Calculated properties

At the HSE06 level, Ba2CrO4 (001) (Pnma) (terminated by Ba over 2 O, from the bulk band edges) shows an ionization energy of 3.4 eV.